Within N12-SX, Hg substituting for Tl (Hg_Tl) in cesium thallium arsenide Cs2TlAs [P2_1/m] (Hg doping level: 12.5%) (remark: doubtful: a missing or small moment may come from starting with too little spin, or none) is found to have a calculated gap between filled and empty levels of 0.000 eV, a net spin moment of the cell of 0.000 μB and a largest spin moment on one atom of 0.000 μB.
Within rev-vdW-DF2, BaMgAg [Pnma] is found to have a density of states within about 0.4 eV of the Fermi level of 0.652 states/eV per atom.
The (100) surface of Ba2InO4 [I4/mmm] (10.5 Å film) was studied in PBEsol, where its work function equals 4.62 eV.
Within r²SCAN, a neutral La vacancy (next to 2 S, 1 Sb and 3 Se) in La4SbSe2S [Imma] (32-atom cell) is found to have a density of states within about 0.4 eV of the Fermi level of 0.458 states/eV per atom.
Experiment gives undoped ZnTa2O6 (Pbcn) a band gap of 4.36 eV. Ge substituting for Zn in ZnTa2O6 [P42/mnm] (1 in 4) was studied in vdW-DF-C09, where its calculated widest gap near the Fermi level equals 1.366 eV and its calculated gap between filled and empty levels equals 1.366 eV.
Within PBEsol, NbCu2 intermetallic [P6/mmm] (remark: without LO-TO splitting) is found to have a top optical phonon of 253 cm⁻¹.
Within r²SCAN, a neutral Ga antisite on the Pd site (Ga_Pd) in PdGa4Al intermetallic [I4/mcm] (relative to the pure elements, supercell of 24 atoms) (remark: doubtful) is found to have a defect formation energy of 2.72 eV.
Within MACE-MPA-0 (machine-learned potential), Mg6AgAl intermetallic [I4/mmm] is found to have a bulk modulus of 42 GPa.